Crystal & Symmetry & Functional & Remark & Result \\
\hline
HgAlAsSe & R3m & r2SCAN meta-GGA & - & reciprocal of the direction-averaged inverse hole effective mass 0.162 m_e \\
HgYOSe & C2 & r2SCAN meta-GGA & doubtful & reciprocal of the direction-averaged inverse hole effective mass 0.775 m_e; Hill-averaged shear modulus GH 22.53 GPa; E_VRH 56.99 GPa; Poisson's ratio (Hill) 0.265; longitudinal wave velocity of the polycrystalline aggregate 3.088 km/s \\
Ba₄MgTe₅ & R-3m & DFT (PBEsol) & - & reciprocal of the direction-averaged inverse hole effective mass 0.402 m_e; Hill-averaged shear modulus GH 15.96 GPa; E_VRH 41.48 GPa; elastic constant C11 50.53 GPa; elastic constant C12 25.02 GPa \\
magnesium gallate & Cmcm & DFT-LDA & doubtful & reciprocal of the direction-averaged inverse hole effective mass 1.625 m_e \\
SrInCuS3 & Cmcm & DFT-LDA & - & reciprocal of the direction-averaged inverse hole effective mass 0.721 m_e; Hill-averaged shear modulus GH 23.55 GPa; E_VRH 63.21 GPa; Poisson's ratio (Hill) 0.342; longitudinal wave velocity of the polycrystalline aggregate 4.365 km/s \\
Al₂TaNbO₈ & Imm2 & MN15-L & - & reciprocal of the direction-averaged inverse hole effective mass 1.712 m_e \\
Ba3BeN2O & P4/mmm & HSE06 hybrid DFT & doubtful & reciprocal of the direction-averaged inverse hole effective mass 0.858 m_e \\
In₄SiGe₃O₁₄ & R-3m & DFT (PBEsol) & doubtful & reciprocal of the direction-averaged inverse hole effective mass 4.716 m_e \\
Cs2KNaOI2 & Immm & DFT-LDA & doubtful & reciprocal of the direction-averaged inverse hole effective mass 2.485 m_e \\
Cs₂SI₃ClBr₂ & Fmm2 & DFT (PBEsol) & - & reciprocal of the direction-averaged inverse hole effective mass 0.747 m_e; Hill-averaged shear modulus GH 5.95 GPa; E_VRH 15.20 GPa; max. Γ phonon freq. (computed cell) 287.6 cm-1; energy relative to the composition-weighted average of Cs₂SCl₄Br₂ and Cs₂SI₄Br₂ in their I4/mmm forms 10.51 meV atom⁻¹; Poisson's ratio (Hill) 0.276 \\
Sb2SO6 & C2/c & AK13 & - & reciprocal of the direction-averaged inverse hole effective mass 1.350 m_e \\
Ca₄SeTe₃ & Cmmm & DFT-LDA & - & reciprocal of the direction-averaged inverse hole effective mass 0.335 m_e \\
BaSrBi₂S₅ & Cm & r2SCAN meta-GGA & doubtful & reciprocal of the direction-averaged inverse hole effective mass 0.422 m_e \\
K2TlPO4 & Imm2 & DFT (PBEsol) & doubtful & reciprocal of the direction-averaged inverse hole effective mass 1.310 m_e \\
Cd₄STe₃ & Pmm2 & r2SCAN meta-GGA & - & reciprocal of the direction-averaged inverse hole effective mass 0.234 m_e \\
Be₂ZnCd₃Te₆ & P1 & DFT (PBEsol) & - & reciprocal of the direction-averaged inverse hole effective mass 0.266 m_e; Hill-averaged shear modulus GH 21.71 GPa; E_VRH 56.59 GPa; max. Γ phonon freq. (computed cell) 454.8 cm-1; energy relative to the composition-weighted average of BeCd₂Te₃ and BeZn₂Te₃ in their Cc forms 3.692 meV atom⁻¹; Poisson's ratio (Hill) 0.303 \\
In₂Ga₂S₅Se & C2 & MVS & - & reciprocal of the direction-averaged inverse hole effective mass 0.785 m_e \\
Ac₂SH₄ & R-3m & TM & - & reciprocal of the direction-averaged inverse hole effective mass 0.439 m_e \\
CsRbLi₂S₂ & P4mm & DFT (PBEsol) & - & reciprocal of the direction-averaged inverse hole effective mass 1.071 m_e; Hill-averaged shear modulus GH 14.96 GPa; E_VRH 36.96 GPa; elastic constant C11 49.93 GPa; elastic constant C12 11.41 GPa \\
Ba2YAsO6 & Fm-3m & SOGGA & doubtful & reciprocal of the direction-averaged inverse hole effective mass 1.361 m_e \\
In₂AlGaP₂Sb₂ & Pm & r2SCAN meta-GGA & doubtful & reciprocal of the direction-averaged inverse hole effective mass 0.141 m_e \\
PbHgZn₂S₄ & R3m & DFT (PBEsol) & - & reciprocal of the direction-averaged inverse hole effective mass 0.512 m_e \\
yttrium indium oxide & R3c & DFT (PBEsol) & - & reciprocal of the direction-averaged inverse hole effective mass 2.028 m_e; Hill-averaged shear modulus GH 56.94 GPa; E_VRH 151.6 GPa; max. Γ phonon freq. (computed cell) 577.6 cm-1; energy relative to the composition-weighted average of In₂O₃ and Y₂O₃ in their R-3c forms 13.62 meV atom⁻¹; Poisson's ratio (Hill) 0.331 \\
Zn₃InAlSeS₅ & R3 & DFT (PBEsol) & - & reciprocal of the direction-averaged inverse hole effective mass 0.724 m_e; Hill-averaged shear modulus GH 25.40 GPa; E_VRH 64.96 GPa; elastic constant C11 77.39 GPa; elastic constant C12 33.15 GPa; elastic constant C13 27.63 GPa \\